Calculated properties

Q: What does r²SCAN give for W migration by the vacancy mechanism in HfO2 (P21/c) (monoclinic, on Hf's site, paired with a vacancy of Hf, charge -2) (remark: The r2SCAN search in the smaller supercell gave a path whose top lies 0.2 eV above this path's highest saddle in that same cell)?
A: The migration energy along [0 0 1] is 3.30 eV, the energy at the top of the highest solute-atom jump is 3.30 eV, the (1 0 0) in-plane migration barrier (upper bound) is 3.98 eV and the three-dimensional diffusion barrier (upper limit) is 4.78 eV.

Task: estimate the RPA+ on r²SCAN's orbitals result for N_i migration in 3C-SiC (+1 charge state, unpaired electrons: 2) (remark: If the spin changes on the way, to 0 unpaired electrons, the barrier in r2SCAN could be as low as 1.42 eV; If the spin changes on the way, to 0 unpaired electrons, the barrier in HSE06 could be as low as 1.19 eV; this method missed its lab check).
Answer: E_m (3D) 2.68 eV

Task: estimate the r²SCAN on a learned potential's paths result for In_i migration in Sc2CuIn8 (P4/mmm, #123) (path: the easiest).
Answer: migration barrier 0.49 eV

Q: What does HSE06 on a learned potential's paths give for lanthanum vacancy diffusion in G-type La2Si2O7 (ion charge: 3, path: the easiest)?
A: The migration barrier is 2.11 eV.

Task: estimate the r²SCAN result for In_i migration in wurtzite ZnO (+3 charge state) (remark: r2SCAN's barrier changed by +0.34 eV from the smaller supercell to the larger, so it may not be converged in the cell's size).
Answer: migration barrier within the (0 0 1) plane 1.35 eV and three-dimensional diffusion barrier (upper limit) 1.73 eV

Task: estimate the r²SCAN result for N_i migration in zircon-type HfSiO4 (+3 charge state) (remark: this method missed its lab check).
Answer: E_m (3D) 2.48 eV

Q: What does r²SCAN give for Sb_i migration in zinc-blende ZnS (+1 charge state)?
A: The E_m (3D) is 0.83 eV.

Task: estimate the RPA+ on r²SCAN's orbitals result for yttrium vacancy diffusion in rhombohedral YOF (-3 charge state) (remark: not checked against measurements).
Answer: E_mig for one 3.80 Å hop (second-shortest jump length) 3.49 eV

Task: estimate the r²SCAN result for Al migration by the interstitial mechanism in ZnSe (zinc-blende, charge +1) (remark: this method missed its lab check).
Answer: E_m (3D) 1.01 eV

Q: What does HSE06 give for C migration by the vacancy mechanism in TiO2 (P42/mnm) (rutile, on O's site, paired with a vacancy of O, charge 0) (remark: The test that the top is a first-order saddle didn't settle)?
A: The E_m (3D) is 1.49 eV and the energy at the top of the highest solute-atom jump is 1.25 eV.

Q: What does HSE06 on a learned potential's paths give for Zn migration by the vacancy mechanism in β-ZnP2 (P21/c) (charge: 2, path: the easiest)?
A: The migration barrier is 1.58 eV.

Q: What does RPA+ on HSE06's orbitals give for diffusion of aluminum-site indium via aluminum vacancies in wurtzite AlN (-3 charge state) (remark: this method missed its lab check)?
A: The migration energy within the (0 0 1) plane is 2.36 eV.

Task: estimate the RPA+ on HSE06's orbitals result for S_i migration in α-quartz SiO2 (-2 charge state) (remark: this method missed its lab check).
Answer: migration energy along the [0 0 1] direction 0.49 eV

Task: estimate the r²SCAN result for diffusion of iridium-site molybdenum via iridium vacancies in fcc Ir.
Answer: E_m (3D) 2.87 eV, energy at the top of the highest solute-atom jump 2.87 eV, diffusion activation energy Q 4.57 eV, single-vacancy formation energy 1.58 eV and vacancy–solute binding energy (positive values indicate attraction) -0.12 eV

Q: What does r²SCAN on a learned potential's paths give for copper vacancy diffusion in Cu3TaTeSe3 (R3m, #160) (ion charge: 1, path: the easiest)?
A: The migration barrier is 1.07 eV.

Q: What does r²SCAN give for P_i migration in zinc-blende BAs (+1 charge state) (remark: this method missed its lab check)?
A: The E_m (3D) is 1.42 eV.

Task: estimate the r²SCAN result for Ca_i migration in diamond-cubic C (+2 charge state, unpaired electrons: 2) (remark: In r2SCAN a form with the displaced host atom further from the guest, or the host further rearranged, lies up to 0.6 eV below the lowest compact form; If the spin changes on the way, to 0 unpaired electrons, the barrier in r2SCAN could be as low as 2.29 eV, or lower if opposite spins part; If the spin changes on the way, to 0 unpaired electrons, the barrier in HSE06 could be as low as 2.50 eV, or lower if opposite spins part).
Answer: E_m (3D) 2.46 eV

Task: estimate the r²SCAN result for Ni_i migration in bixbyite Y2O3 (+2 charge state, unpaired electrons: 2).
Answer: E_m (3D) 1.17 eV

Q: What does HSE06 give for diffusion of selenium-site nitrogen via selenium vacancies in bulk 2H-WSe2 (-1 charge state)?
A: The migration barrier within the (0 0 1) plane is 2.83 eV and the energy at the top of the highest solute-atom jump is 2.83 eV.

Task: estimate the r²SCAN result for Pt migration by the interstitial mechanism in La2O3 (P-3m1) (hexagonal, charge +2).
Answer: migration barrier within the (0 0 1) plane 1.84 eV and three-dimensional diffusion barrier (upper limit) 3.23 eV

Task: estimate the r²SCAN on a learned potential's paths result for O migration by the interstitial mechanism in Ba3In2O6 (I4/mmm) (charge: -2, path: the easiest).
Answer: migration barrier 0.98 eV

Q: What does r²SCAN on a learned potential's paths give for boron vacancy diffusion in YbB4 (P4/mbm, #127) (path: the easiest)?
A: The migration barrier is 0.51 eV.

Q: What does r²SCAN give for Sn_i migration in θ-Al2O3 (neutral)?
A: The migration energy along [0 1 0] is 0.49 eV, the (1 0 -1) in-plane migration barrier (upper bound) is 3.16 eV and the three-dimensional diffusion barrier (upper limit) is 3.27 eV.

Q: What does RPA+ on r²SCAN's orbitals give for potassium vacancy diffusion in rock-salt KCl (-1 charge state)?
A: The migration barrier for the shortest hop (4.45 Å) is 0.71 eV.